At the LAK on r2SCAN geometries level, an H atom (neighbours Zn at 1.62 Å (which has 3 O), Zn at 1.70 Å (3 O); nearest O at 2.59 and 2.84 Å) at an O vacancy holding one H (charge 0; as H on metal; the missing O was bonded to 1 Ga and 2 Zn; nearest metals Zn at 1.6 Å, Ga at 1.9 Å, Zn at 1.9 Å, Ga at 3.3 Å and Ga at 3.4 Å) in amorphous GaZnO_x (Ga/Zn = 1/1) (remark: not checked against measurements; a learned potential made the glass; this form is never the stable one in HSE06) shows a ¹H Fermi contact hyperfine coupling of 163 MHz, an A_min(¹H) (hyperfine principal value of smallest magnitude) of 160 MHz, an A_mid(¹H) (hyperfine principal value of intermediate magnitude) of 161 MHz and a largest-magnitude principal value of the ¹H hyperfine tensor of 170 MHz.

At the DFT (r2SCAN) level, an H that isn't a hydroxyl's at an O vacancy holding one H (charge 0; with one electron trapped on metals) in amorphous InGaZnO_x (In/Ga/Zn molar ratio 4/1/1) (remark: not checked against measurements; a learned potential made the glass; such forms are almost never the stable ones; most sites may ionize in a larger cell; some sites aren't minima in HSE06; some sites ionize in HSE06; some sites have a separate and much higher structure than the next lower charge's) shows an average isotropic ¹H hyperfine coupling constant over 10 sites of 40 MHz, a ¹H hyperfine Fermi contact term (minimum over 10 sites) of 9.0 MHz, an A_iso(¹H) (maximum of 10 sites) of 102 MHz and a 1σ spread in A_iso(¹H) across 10 sites of 34 MHz.